{"compound": "MgZnO2(Pmc21):Zr_Mg 12.5%, 2.6×10²¹ cm⁻³", "system": "ordered alloy, periodic array of neutral dopants, at the undoped r2SCAN lattice, site symmetry m, no spin-orbit coupling", "method": "HSE06 on r²SCAN geometries", "remark": "not checked against measurements", "calculated forbidden energy gap of the dopant-free host [eV]": 3.845}
{"compound": "F-doped GaN (P63mc, 1.39% of N sites substituted, 6.1×10²⁰ cm⁻³)", "system": "periodic array of neutral dopants, at the undoped r2SCAN lattice, site symmetry m, no spin-orbit coupling", "method": "LAK on r²SCAN geometries", "remark": "not checked against measurements", "calculated forbidden energy gap of the dopant-free host [eV]": 2.699}
{"compound": "wurtzite-phase CdS (P6_3mc) with an Ga concentration of 5.5×10²⁰ cm⁻³ (2.78% of the Cd sites)", "system": "periodic array of neutral dopants, at the undoped r2SCAN+rVV10 lattice, no spin-orbit coupling", "method": "TASK on r²SCAN geometries", "remark": "not checked against measurements", "calculated forbidden energy gap of the dopant-free host [eV]": 2.802}
{"compound": "anatase TiO2 (I41/amd) doped with H on 1.56% of the O sites (9.1×10²⁰ cm⁻³)", "system": "periodic array of neutral dopants, at the undoped r2SCAN lattice, no spin-orbit coupling", "method": "DFT (r2SCAN)", "remark": "not checked against measurements", "calculated forbidden energy gap of the dopant-free host [eV]": 2.548}
{"compound": "cubic BN (F-43m) containing 1.3×10²¹ cm⁻³ substitutional Zn on B sites (1.56% site fraction)", "system": "periodic array of neutral dopants, at the undoped r2SCAN lattice, no spin-orbit coupling", "method": "HSE06 on r²SCAN geometries", "remark": "not checked against measurements", "calculated forbidden energy gap of the dopant-free host [eV]": 5.786}
{"compound": "InP:C (F-43m, N_C = 3.1×10²⁰ cm⁻³, 1.56% of In sites)", "system": "periodic array of neutral dopants, at the undoped r2SCAN+rVV10 lattice, site symmetry 3m, no spin-orbit coupling", "method": "DFT (r2SCAN)", "remark": "not checked against measurements", "calculated forbidden energy gap of the dopant-free host [eV]": 1.083}
{"compound": "2H-MoTe2 (P63/mmc) with O on 1% of the Te sites (2.6×10²⁰ cm⁻³)", "system": "bulk layered crystal, periodic array of neutral dopants, at the undoped r2SCAN+rVV10 lattice, no spin-orbit coupling", "method": "TASK on r²SCAN+rVV10 geometries", "remark": "not checked against measurements", "calculated forbidden energy gap of the dopant-free host [eV]": 1.086}
{"compound": "Sb-doped Zn2SnO4 (P4122), 6.25% Sb_Zn, 1.5×10²¹ cm⁻³", "system": "periodic array of neutral dopants, site beside 4 O, at the undoped r2SCAN lattice, site symmetry 2, no spin-orbit coupling", "method": "DFT (r2SCAN)", "remark": "not checked against measurements", "calculated forbidden energy gap of the dopant-free host [eV]": 2.006}
{"compound": "heavily Bi-doped In2O3 (Ia-3) with 3.12% substitution on the In sublattice (9.5×10²⁰ cm⁻³)", "system": "periodic array of neutral dopants, site beside 6 O, at the undoped r2SCAN lattice, site symmetry -3, no spin-orbit coupling", "method": "TASK on r²SCAN geometries", "remark": "not checked against measurements", "calculated forbidden energy gap of the dopant-free host [eV]": 2.672}
{"compound": "InAs:Hg (F-43m, N_Hg = 2.8×10²⁰ cm⁻³, 1.56% of In sites)", "system": "periodic array of neutral dopants, at the undoped r2SCAN+rVV10 lattice, no spin-orbit coupling", "method": "TASK on r²SCAN geometries", "remark": "not checked against measurements", "calculated forbidden energy gap of the dopant-free host [eV]": 0.655}